Relaxed structures from a DFT study of a regular Si atom (as a self-trapping site) near the interface of SiO2 on the polar faces of 4H-SiC (model 3)

They can include metastable forms and reference structures, such as a clean host or a free molecule. Learned potentials proposed many of the starting structures, and made any amorphous part.

A periodic cell (C91H8O62Si119, charge -1, net moment 1 μB), relaxed in HSE06:
280
Lattice="11.0972 0 0 -0.4268 11.089 0 -0.2774 0.1456 26.3739" pbc="T T T"
C 4.121 4.489 0.615
C 3.301 7.477 0.625
C 0.048 0.054 0.746
C 8.042 0.789 0.675
C 5.036 1.522 0.707
C 1.965 2.18 0.75
C 10.139 3.013 0.729
C 7.133 3.758 0.685
C 5.521 9.644 0.692
C 1.167 5.221 0.75
C 9.307 5.967 0.787
C 6.323 6.708 0.769
C 0.35 8.171 0.792
C 8.525 8.976 0.813
C 2.421 10.41 0.83
Si 3.721 2.747 1.244
Si 9.782 1.264 1.275
Si 6.744 2.023 1.316
Si 0.736 3.497 1.339
Si 8.854 4.242 1.316
Si 5.851 4.979 1.307
Si 2.877 5.734 1.282
Si 8.041 7.202 1.349
Si 5.03 7.94 1.321
Si 4.197 10.882 1.287
Si -0.094 6.455 1.367
Si 2.044 8.656 1.378
Si 10.243 9.444 1.405
Si 7.19 10.181 1.368
Si 1.635 0.541 1.62
C 9.742 1.275 3.196
C 6.739 2.018 3.2
C 3.733 2.758 3.166
C 0.759 3.497 3.228
C 8.865 4.236 3.209
C 5.868 4.978 3.194
C 2.897 5.727 3.185
C -0.085 6.459 3.248
C 8.03 7.215 3.23
C 5.026 7.941 3.208
C 7.181 10.161 3.238
C 4.18 10.886 3.198
C 2.053 8.666 3.26
C 10.191 9.426 3.279
C 1.626 0.542 3.408
Si 6.314 0.295 3.846
Si 8.452 2.508 3.832
Si 5.448 3.253 3.818
Si 2.47 3.999 3.829
Si 7.588 5.473 3.832
Si 4.597 6.214 3.834
Si 6.739 8.432 3.85
Si 3.356 1.045 3.884
Si 0.323 1.792 3.902
Si 10.576 4.735 3.855
Si 1.623 6.943 3.869
Si 9.739 7.696 3.875
Si 3.756 9.168 3.862
Si 0.78 9.885 3.943
Si 8.894 10.652 3.869
C 6.316 0.292 5.734
C 8.452 2.511 5.726
C 5.457 3.254 5.712
C 2.477 3.999 5.725
C 10.587 4.739 5.744
C 7.594 5.475 5.723
C 4.603 6.216 5.723
C 6.738 8.428 5.736
C 3.344 1.043 5.764
C 0.335 1.787 5.777
C 1.626 6.951 5.755
C 9.735 7.696 5.76
C 3.755 9.173 5.75
C 0.775 9.901 5.81
C 8.884 10.648 5.756
Si 6.74 2.021 6.343
Si 8.879 4.242 6.348
Si 5.883 4.983 6.341
Si 1.625 0.553 6.399
Si 9.728 1.284 6.378
Si 3.756 2.772 6.362
Si 0.772 3.513 6.377
Si 2.903 5.721 6.367
Si -0.081 6.466 6.38
Si 8.024 7.2 6.36
Si 5.03 7.936 6.365
Si 2.056 8.67 6.404
Si 10.158 9.416 6.407
Si 7.172 10.149 6.367
Si 4.187 10.893 6.378
C 9.733 1.281 8.248
C 6.74 2.018 8.22
C 3.751 2.77 8.235
C 8.889 4.247 8.223
C 5.883 4.985 8.219
C 2.901 5.725 8.248
C 8.03 7.204 8.236
C 5.028 7.935 8.245
C 7.174 10.142 8.248
C 1.621 0.556 8.286
C 0.778 3.513 8.258
C -0.074 6.478 8.261
C 2.052 8.678 8.284
C 10.161 9.423 8.29
C 4.18 10.891 8.253
Si 7.175 3.753 8.825
Si -0.091 0.06 8.926
Si 8.028 0.782 8.857
Si 5.022 1.536 8.861
Si 2.058 2.285 8.91
Si 10.164 3.004 8.866
Si 4.173 4.487 8.87
Si 1.197 5.241 8.895
Si 9.315 5.979 8.866
Si 6.325 6.713 8.855
Si 3.323 7.442 8.909
Si 0.346 8.199 8.934
Si 8.46 8.916 8.912
Si 5.462 9.658 8.877
Si 2.473 10.406 8.91
C 8.025 0.771 10.725
C 5.016 1.534 10.736
C 10.167 2.995 10.739
C 7.182 3.755 10.682
C 4.169 4.486 10.747
C 9.332 5.984 10.739
C 6.334 6.717 10.725
C -0.097 0.071 10.83
C 2.064 2.295 10.81
C 1.193 5.247 10.777
C 3.314 7.441 10.803
C 0.352 8.217 10.84
C 8.471 8.906 10.817
C 5.458 9.652 10.756
C 2.469 10.416 10.796
Si 6.741 2.023 11.271
Si 8.9 4.25 11.299
Si 5.891 4.987 11.287
Si 1.621 0.572 11.436
Si 9.688 1.299 11.428
Si 0.758 3.528 11.395
Si 2.895 5.703 11.434
Si -0.072 6.483 11.435
Si 8.039 7.158 11.421
Si 5.036 7.918 11.376
Si 7.171 10.139 11.377
Si 4.187 10.895 11.382
Si 3.785 2.779 11.451
Si 2.064 8.706 11.479
Si 10.166 9.442 11.502
C 6.738 2 13.076
C 8.93 4.262 13.116
C 5.875 4.995 13.097
C 5.04 7.882 13.241
C 7.156 10.113 13.247
C 1.616 0.613 13.318
C 0.732 3.544 13.263
C 2.894 5.676 13.337
C -0.05 6.501 13.322
C 8.044 7.112 13.336
C 4.205 10.89 13.258
C 9.633 1.314 13.357
C 3.824 2.782 13.413
C 2.092 8.739 13.396
C 10.168 9.472 13.45
Si 6.339 0.336 13.758
Si 8.301 2.668 13.846
Si 4.633 6.138 13.841
Si 6.752 8.348 13.823
Si 3.376 1.03 13.913
Si 0.258 1.838 13.854
Si 5.67 3.311 13.862
Si 10.54 4.791 13.874
Si 7.554 5.271 13.855
Si 3.864 9.161 13.944
Si 2.431 3.942 13.979
Si 1.676 6.982 13.988
Si 9.74 7.688 13.98
Si 0.817 10.006 14.05
Si 8.793 10.667 13.986
C 7.177 3.741 15.079
O 6.466 0.553 15.371
O 4.82 5.906 15.446
O 6.719 8.225 15.442
O 3.429 0.82 15.533
O 0.098 2.018 15.461
O 10.242 4.885 15.497
H 9.724 7.662 15.459
O 2.168 3.656 15.598
O 1.854 7.04 15.557
O 4.261 9.153 15.56
O 8.467 10.674 15.617
O 0.971 10.3 15.688
H 7.179 3.745 16.163
Si 7.112 11.074 16.437
Si 1.097 2.778 16.49
Si 5.554 8.702 16.465
Si 2.362 0.201 16.588
Si 4.593 6.027 17.046
Si 10.623 5.106 17.068
O 6.309 9.911 17.245
O 1.718 1.527 17.291
Si 1.907 7.091 17.318
O 0.453 6.332 17.38
O 7.894 1.16 17.467
O 0.252 3.709 17.494
O 3.076 5.908 17.469
O 5.206 7.489 17.461
O 5.396 4.825 17.773
O 2.604 10.544 17.84
O 9.358 5.487 18.031
Si 7.542 1.639 18.946
O 6.939 3.132 18.965
O 1.907 7.421 19.047
Si 5.626 4.06 19.166
Si 9.563 6.259 19.462
Si 2.478 10.49 19.452
O 4.388 3.109 19.6
O 10.4 7.651 19.591
O 6.493 0.632 19.676
O 8.929 1.606 19.784
O 8.063 6.625 19.945
O 3.781 9.635 19.922
O 1.088 9.756 19.878
Si 0.826 8.129 19.965
O 2.951 0.903 20.108
O 5.898 5.151 20.331
O 10.311 5.149 20.406
O 5.749 7.795 20.557
Si 3.774 2.145 20.755
Si 6.685 6.494 20.76
Si 4.667 8.897 21.049
Si 6.218 0.545 21.28
Si 8.987 1.653 21.388
O 4.97 1.497 21.644
O 1.056 7.76 21.552
O 5.518 10.108 21.748
O 2.916 3.075 21.764
Si 10.296 4.44 21.845
O 9.346 3.139 21.858
O 10.087 0.641 21.994
O 7.547 1.167 21.977
O 2.645 5.742 22.132
O 3.656 8.16 22.067
O 7.086 6.329 22.331
O 0.643 4.066 22.443
Si 2.327 7.311 22.42
Si 2.238 4.258 22.623
O 9.605 5.465 22.864
O 8.781 9.622 23.272
Si 8.207 5.975 23.421
Si 9.51 11.056 23.441
O 2 7.569 24.021
O -0.116 11.064 24.11
O 2.674 4.203 24.208
O 8.646 7.265 24.269
Si 8.082 8.735 24.423
O 9.026 0.8 24.474
O 7.656 4.969 24.531
O 6.477 8.648 24.538
O 5.229 4.034 24.64
O 7.192 2.445 24.67
O 3.987 9.084 24.722
O 5.944 11.123 24.696
O 4.114 6.378 24.788
Si 3.896 4.797 25.113
Si 3.211 7.704 25.113
Si 7.598 0.995 25.196
Si 6.726 3.864 25.21
Si 5.399 9.68 25.211
Si 0.833 0.404 25.565
O 1.375 1.972 25.724
O 8.579 9.393 25.805
O 1.754 10.563 25.798
H 4.765 1.652 25.984
H 9.898 3.18 26.006
H 0.844 5.363 26.027
H 6.061 6.858 26.05
H 9.057 6.136 26.072
H 0.078 8.328 26.07

A periodic cell (C91H8O62Si119, charge -2), relaxed in HSE06:
280
Lattice="11.0972 0 0 -0.4268 11.089 0 -0.2774 0.1456 26.3739" pbc="T T T"
C 4.106 4.496 0.609
C 3.261 7.487 0.586
C 8.021 0.79 0.678
C 5.013 1.528 0.707
C 1.944 2.187 0.747
C 10.117 3.014 0.737
C 7.117 3.767 0.687
C 1.143 5.223 0.75
C 5.497 9.643 0.684
C 0.025 0.055 0.755
C 9.283 5.97 0.798
C 6.3 6.713 0.766
C 0.32 8.176 0.8
C 8.5 8.982 0.823
C 2.399 10.416 0.836
Si 3.696 2.754 1.24
Si 9.76 1.267 1.29
Si 6.723 2.023 1.327
Si 8.837 4.243 1.335
Si 5.829 4.99 1.317
Si 2.855 5.743 1.278
Si 4.997 7.939 1.313
Si 4.178 10.885 1.297
Si 0.716 3.5 1.351
Si -0.115 6.456 1.381
Si 8.015 7.206 1.356
Si 2.021 8.66 1.382
Si 10.216 9.45 1.421
Si 7.162 10.186 1.382
Si 1.612 0.551 1.629
C 9.722 1.277 3.208
C 6.721 2.021 3.204
C 3.714 2.763 3.163
C 0.74 3.499 3.237
C 8.848 4.237 3.22
C 5.85 4.979 3.198
C 2.877 5.732 3.183
C 8.009 7.215 3.235
C 5.004 7.942 3.206
C 7.161 10.162 3.248
C 4.161 10.888 3.2
C -0.105 6.46 3.256
C 2.036 8.665 3.261
C 10.171 9.428 3.288
C 1.608 0.546 3.415
Si 6.294 0.3 3.847
Si 8.432 2.512 3.841
Si 5.433 3.252 3.826
Si 2.454 4.002 3.829
Si 7.571 5.471 3.843
Si 4.579 6.215 3.832
Si 3.347 1.048 3.89
Si 0.306 1.794 3.909
Si 10.559 4.736 3.862
Si 1.605 6.945 3.872
Si 9.722 7.696 3.885
Si 6.719 8.432 3.855
Si 3.739 9.172 3.862
Si 0.769 9.885 3.948
Si 8.874 10.653 3.876
C 6.31 0.293 5.74
C 8.446 2.51 5.736
C 5.45 3.255 5.721
C 2.472 3.998 5.731
C 7.586 5.476 5.735
C 4.596 6.214 5.729
C 6.731 8.425 5.745
C 3.339 1.044 5.771
C 0.33 1.786 5.787
C 10.58 4.738 5.754
C 1.62 6.949 5.763
C 9.727 7.694 5.771
C 3.749 9.171 5.755
C 0.77 9.899 5.815
C 8.878 10.647 5.766
Si 1.622 0.55 6.404
Si 9.721 1.284 6.386
Si 6.73 2.023 6.351
Si 3.75 2.772 6.372
Si 0.766 3.513 6.385
Si 8.869 4.242 6.359
Si 5.875 4.981 6.351
Si 2.895 5.718 6.376
Si -0.088 6.464 6.39
Si 8.016 7.198 6.371
Si 5.022 7.934 6.372
Si 2.049 8.669 6.41
Si 10.153 9.413 6.41
Si 7.163 10.147 6.371
Si 4.178 10.893 6.384
C 6.724 2.018 8.232
C 8.874 4.247 8.238
C 5.866 4.984 8.236
C 1.61 0.551 8.294
C 9.719 1.28 8.259
C 3.736 2.772 8.254
C 0.765 3.513 8.271
C 2.887 5.722 8.265
C -0.087 6.474 8.278
C 8.017 7.202 8.254
C 5.013 7.931 8.259
C 2.041 8.671 8.297
C 10.152 9.419 8.297
C 7.16 10.14 8.254
C 4.166 10.891 8.264
Si 7.158 3.753 8.836
Si 10.993 0.057 8.929
Si 8.01 0.781 8.862
Si 5.007 1.535 8.874
Si 2.039 2.28 8.918
Si 10.15 3.004 8.875
Si 4.157 4.489 8.893
Si 1.184 5.238 8.912
Si 9.302 5.977 8.882
Si 6.309 6.709 8.872
Si 3.31 7.436 8.923
Si 0.334 8.195 8.943
Si 8.449 8.919 8.917
Si 5.448 9.656 8.883
Si 2.462 10.4 8.913
C 8.001 0.772 10.729
C 7.16 3.757 10.696
C 6.314 6.712 10.746
C -0.112 0.064 10.832
C 4.993 1.536 10.756
C 2.04 2.288 10.816
C 10.146 2.995 10.751
C 4.147 4.491 10.786
C 1.177 5.242 10.807
C 9.316 5.984 10.764
C 3.297 7.434 10.829
C 8.457 8.91 10.817
C 5.442 9.649 10.764
C 2.454 10.406 10.807
C 0.336 8.211 10.861
Si 6.723 2.025 11.287
Si 8.877 4.247 11.318
Si 5.877 4.984 11.322
Si 1.604 0.562 11.429
Si 9.669 1.292 11.422
Si 0.737 3.514 11.406
Si 8.02 7.167 11.428
Si 5.026 7.916 11.387
Si 7.157 10.141 11.378
Si 4.174 10.893 11.387
Si 3.755 2.78 11.468
Si 2.875 5.701 11.475
Si -0.088 6.477 11.458
Si 2.051 8.696 11.487
Si 10.146 9.441 11.505
C 6.723 2.005 13.089
C 8.91 4.257 13.135
C 5.867 4.985 13.131
C 7.146 10.114 13.25
C 1.612 0.588 13.314
C 9.618 1.301 13.336
C 0.714 3.521 13.286
C 8.031 7.119 13.335
C 5.031 7.887 13.259
C 4.193 10.885 13.271
C 3.792 2.784 13.43
C 2.864 5.679 13.433
C -0.06 6.494 13.373
C 2.087 8.723 13.427
C 10.161 9.461 13.469
Si 6.331 0.339 13.752
Si 0.241 1.797 13.817
Si 4.638 6.141 13.843
Si 6.751 8.355 13.812
Si 3.365 1.031 13.9
Si 8.283 2.661 13.878
Si 5.659 3.299 13.921
Si 10.519 4.764 13.87
Si 7.548 5.267 13.923
Si 2.394 3.913 14.02
Si 1.648 6.996 14.024
Si 9.709 7.684 13.994
Si 3.864 9.164 13.953
Si 8.784 10.667 13.972
Si 0.809 9.995 14.051
C 7.176 3.714 15.117
O 6.445 0.53 15.376
O 0.104 1.86 15.436
O 6.722 8.263 15.443
O 3.42 0.852 15.53
O 10.267 4.845 15.515
O 4.836 5.958 15.464
H 9.686 7.645 15.478
O 4.236 9.136 15.593
O 8.472 10.68 15.617
O 2.059 3.634 15.665
O 1.753 7.183 15.674
O 1.015 10.246 15.705
H 7.178 3.716 16.199
Si 7.12 11.092 16.423
Si 1.02 2.648 16.494
Si 5.571 8.741 16.465
Si 2.395 0.176 16.572
Si 10.541 4.882 17.094
Si 4.722 6.056 17.052
Si 1.868 6.759 17.224
O 1.703 1.45 17.326
O 6.322 9.94 17.265
O 7.911 1.182 17.454
O 0.013 3.422 17.502
O 0.617 5.855 17.547
O 3.195 5.905 17.505
O 5.248 7.531 17.491
O 5.507 4.859 17.784
O 2.716 10.544 17.803
O 9.349 5.491 18.022
O 1.822 7.867 18.408
Si 7.603 1.652 18.939
O 7.04 3.165 18.994
Si 5.734 4.098 19.181
Si 9.636 6.275 19.433
O 10.517 7.654 19.433
Si 2.582 10.54 19.409
O 4.478 3.175 19.623
O 6.524 0.681 19.675
Si 0.92 8.225 19.712
O 8.992 1.58 19.771
O 1.163 9.836 19.834
O 3.832 9.625 19.912
O 8.181 6.695 19.981
O 3.066 0.944 20.055
O 6.004 5.215 20.316
O 10.405 5.19 20.374
O 5.882 7.868 20.502
Si 3.849 2.185 20.75
Si 6.784 6.554 20.765
Si 4.78 8.935 21.024
O 1.373 7.635 21.163
Si 6.277 0.603 21.284
Si 9.053 1.669 21.376
O 5.023 1.54 21.66
O 2.929 3.06 21.74
O 5.588 10.16 21.729
O 9.44 3.162 21.8
Si 10.356 4.483 21.822
O 10.107 0.631 22.008
O 7.596 1.244 21.963
O 3.821 8.129 22.03
O 2.789 5.705 22.085
O 7.125 6.375 22.338
Si 2.476 7.283 22.298
O 0.702 4.14 22.427
Si 2.301 4.258 22.621
O 9.63 5.513 22.807
O 8.751 9.624 23.277
Si 8.239 5.983 23.432
Si 9.489 11.054 23.464
O 2.027 7.606 23.851
O -0.14 11.046 24.128
O 2.703 4.189 24.197
O 8.655 7.271 24.287
Si 8.055 8.734 24.439
O 8.997 0.824 24.46
O 7.719 4.916 24.491
O 6.45 8.628 24.526
O 5.257 4.113 24.616
O 7.134 2.433 24.674
O 3.966 9.102 24.684
O 5.944 11.104 24.678
O 4.062 6.395 24.755
Si 3.904 4.816 25.125
Si 3.169 7.729 25.064
Si 7.573 0.994 25.211
Si 6.733 3.873 25.218
Si 5.38 9.673 25.215
Si 0.809 0.401 25.586
O 1.341 1.974 25.717
O 8.536 9.413 25.808
O 1.733 10.563 25.798
H 4.744 1.655 25.983
H 9.874 3.182 26.014
H 0.807 5.362 26.026
H 6.044 6.859 26.046
H 9.04 6.131 26.084
H 0.04 8.336 26.078
